Simulation summary

1. WCr3Mn2B8 [C2, #5]: PBEsol magnetic moment per atom 0.17 Bohr magnetons per atom
2. TlYMg(10-10) slab [P-62m, #189], 19.4 Å thick: PBEsol electronic DOS in a window of about ±0.2 eV centered on the Fermi energy 0.486 states/eV per atom
3. niobium dioxide (NbO2) [P-1, #2], (100) surface, 8.3 Å thick: r²SCAN workfunction 4.06 eV
4. SnVSSe3 [Pm, #6], freestanding sheet, 2-layer stack: r²SCAN (remark: doubtful) spin polarisation of the electronic states near the Fermi level 56.12 %
5. Hg2Sn4SeS2Te3 [Pm, #6]: mBJ conduction-band effective mass 0.20 m_0
6. AlCe3C [Pm-3m, #221], Sn-on-Al substitution, 1 in every 8 substituted: PBEsol+SOC total magnetic moment per cell 8.435 μ_B, highest spin moment of any atom 0.313 μ_B, maximum magnitude of the site-projected orbital moment 0.150 μ_B
7. AlIn2N3(100) slab [I-4m2, #119], 8.4 Å thick: PET-MAD-S 1.6 (machine-learned potential) surface energy γ 1.72 J/m^2
8. Ga3InSe4, neutral vacancy on the In sublattice in a sheet, 32-atom cell, μi = μi(pure element): LDA (remark: doubtful: it includes the strain energy of another functional's geometry) formation enthalpy 2.47 eV
9. Pt12Mn3Hf [P4/mmm, #123], neutral vacancy on the Pt sublattice (site 3 of 5), 32-site supercell: r²SCAN electronic DOS in a window of about ±0.4 eV centered on the Fermi energy 0.660 states/eV per atom, spin polarisation of the electronic states near the Fermi level 14.06 %, total magnetic moment per cell 27.31 μ_B, highest spin moment of any atom 4.208 μ_B
10. Ag2BeI4 [I-42m, #121]: SevenNet-0 (machine-learned potential) elastic stiffness coefficient c44 7.14 GPa, isotropic Poisson ratio (VRH) 0.304, longitudinal wave velocity of the polycrystalline aggregate 1.904 km/s, speed of sound (shear waves, polycrystal) 1.010 km/s, Debye temperature ΘD from the average sound velocity 100.4 K
11. Y10In3Sn3 [P-62m]: PBEsol electronic DOS in a window of about ±0.4 eV centered on the Fermi energy 0.944 states/eV per atom
12. Al3NbTi2 [Cmmm, #65]: PET-OMat-S (machine-learned potential) volume 16.4 Å³/atom
13. BaCaZnSb2 [Cmc21], neutral Zn vacancy, 30-atom cell, from the pure elements: r2SCAN+SOC (remark: doubtful: it includes the strain energy of another functional's geometry) formation enthalpy 1.59 eV
14. NiCu3Te4 [P-43m, #215], Bi-on-Te substitution, 1 in every 16 substituted: r²SCAN ΔE_sub 0.79 eV
15. orthorhombic zinc silicon nitride, Nb-on-Si substitution, 1 in every 8 substituted: r2SCAN+rVV10 ΔE_sub 2.85 eV
16. GaV2C [P63/mmc, #194], Y-on-vanadium substitution, 25% Y substitution: MVS (remark: doubtful: the average over energy may be far from the value at the Fermi level itself, and can even change the other way) electronic DOS in a window of about ±0.4 eV centered on the Fermi energy 0.517 states/eV per atom
17. silicon dioxide (SiO2) [Cmc21, #36], neutral O interstitial, supercell size: 24 atoms, chemical potential limit: O-rich: MACE-MPA-0 (machine-learned potential) formation enthalpy 1.69 eV
18. Pd2Pt2Sr2P3(100) slab [I-4m2, #119], 6.3 Å thick: r²SCAN surface energy γ 1.22 J/m^2
19. NiCoGeSi(110) slab [Pmm2, #25], 8.9 Å thick: PBEsol (remark: doubtful: the cells may differ in a second way, such as a distortion that only some of them made, so their differences needn't come from the stated change) highest spin moment of any atom 0.000 μ_B
20. AlGa4In3As8 [Cm, #8]: HSE06 theoretical largest spacing between adjacent energy levels near the Fermi level 0.912 eV, theoretical gap between the highest occupied and lowest unoccupied levels 0.912 eV
21. Pb4SnSSe4 [C2/m], (110) surface, 8.1 Å film: r²SCAN ionization potential 4.86 eV
22. Pd4TiZrHf2Ge8 [I4mm, #107]: SevenNet-0 (machine-learned potential) speed of sound (shear waves, polycrystal) 1.924 km/s, Debye temperature ΘD from the average sound velocity 250.4 K
23. Ir3Pt [I4/mmm], (100) surface, 5.8 Å film: HSE06 (remark: doubtful: it includes the strain energy of another functional's geometry) surface energy γ 2.95 J/m^2
24. Ga4NiTi5(110) slab [P4/mmm, #123], 5.9 Å thick: HSE06 (remark: doubtful: it includes the strain energy of another functional's geometry) surface energy γ 1.74 J/m^2
25. Fe9Y2Lu [R-3m, #166]: PBEsol electronic DOS in a window of about ±0.4 eV centered on the Fermi energy 1.051 states/eV per atom, spin polarisation of the electronic states near the Fermi level -11.72 %, highest spin moment of any atom 1.873 μ_B
26. NbMoPt2Al4 [Pmm2], neutral Al vacancy (site 4 of 4), 32-atom cell: HSEsol electronic DOS in a window of about ±0.4 eV centered on the Fermi energy 0.465 states/eV per atom
27. RuTa3Se8 [Cm, #8], Bi-on-Se substitution (site 3 of 4), 1 in every 16 substituted: r2SCAN+rVV10 unit-cell parameter a 6.733 Å, b-axis length 26.62 Å, c lattice constant 3.443 Å, mean dopant-site bond length (CN = 3) 2.987 Å, relative variation of the volume per atom 2.748 %
28. anti-rutile dititanium nitride(110) slab, 3.5 Å thick: HSE06 workfunction 3.72 eV
29. MgK2GeS4(100) slab [I-42m, #121], 11.4 Å thick: r²SCAN theoretical band gap 3.37 eV
30. InAu2Mg4(10-11) slab [R-3m, #166], 4.0 Å thick: r²SCAN workfunction 3.23 eV
31. Cu2MnGeSe4 [I-42m]: PBEsol electronic DOS in a window of about ±0.4 eV centered on the Fermi energy 0.227 states/eV per atom, spin polarisation of the electronic states near the Fermi level 12.10 %, highest spin moment of any atom 4.028 μ_B
32. AuSr8P5 [I-4, #82], neutral vacancy on the P sublattice (site 1 of 2), 28-site supercell: r2SCAN+D3(BJ) total magnetic moment per cell 1 μ_B, highest spin moment of any atom 0.102 μ_B